Simulation summary

TiNi5Sb [No. 123], at the lattice parameters of TiPd5Sb / DFT (r2SCAN) / average DOS within approximately ±0.2 eV of the Fermi level: 0.610 states/eV per atom
Sc2CuSn [No. 216] / DFT (LDA) / average DOS within approximately ±0.2 eV of the Fermi level: 1.937 states/eV per atom / ⟨vF⟩: 1.456 10⁵ m/s
Co4HfTaSi4 [No. 65] / DFT (r2SCAN) / average DOS within approximately ±0.2 eV of the Fermi level: 0.401 states/eV per atom
Ta2AgAl [No. 139] / SOGGA / average DOS within approximately ±0.2 eV of the Fermi level: 0.618 states/eV per atom / free-carrier plasma energy averaged over all directions: 5.413 eV / bare in-plane plasma frequency ωp,ab: 6.120 eV / orientation-averaged ρλ product: 10.78 10⁻¹⁶ Ω m² / in-plane ρλ product: 8.874 10⁻¹⁶ Ω m² / out-of-plane (c-axis) ρλ product: 18.93 10⁻¹⁶ Ω m²
CoSe [No. 194] / DFT (LDA) / average DOS within approximately ±0.2 eV of the Fermi level: 0.860 states/eV per atom / ⟨vF⟩: 3.610 10⁵ m/s
Nb2W2C3 [No. 160] / r2SCAN+rVV10+SOC / average DOS within approximately ±0.2 eV of the Fermi level: 0.416 states/eV per atom
NiAu4Ag [No. 123] / DFT (LDA) / average DOS within approximately ±0.2 eV of the Fermi level: 0.418 states/eV per atom
K3NaN4Br2 [Cm], on the lattice of K3NaN4Cl2 / optB88-vdW / average DOS within approximately ±0.2 eV of the Fermi level: 0.508 states/eV per atom
Mo2P3 [No. 187] / DFT (PBEsol) / average DOS within approximately ±0.2 eV of the Fermi level: 0.236 states/eV per atom / free-carrier plasma energy averaged over all directions: 2.907 eV / bare in-plane plasma frequency ωp,ab: 3.348 eV / orientation-averaged ρλ product: 27.36 10⁻¹⁶ Ω m² / in-plane ρλ product: 21.57 10⁻¹⁶ Ω m²
ReFeB2 [No. 38] / MS-B86bl / average DOS within approximately ±0.2 eV of the Fermi level: 0.513 states/eV per atom / ⟨vF⟩: 3.718 10⁵ m/s / spin polarization P close to the Fermi level: -24.99 % / maximum local spin moment: 1.766 μB
RbF2 [No. 139] / hybrid DFT (HSE06) / average DOS within approximately ±0.2 eV of the Fermi level: 1.271 states/eV per atom / ⟨vF⟩: 1.341 10⁵ m/s
Y2TeSe [No. 160], uniaxial strain ε = +1.5% along [11-20] / BEEF-vdW / average DOS within approximately ±0.2 eV of the Fermi level: 0.211 states/eV per atom / elastic strain energy: 1.324 meV/atom / σ (uniaxial, tension positive): 1.080 GPa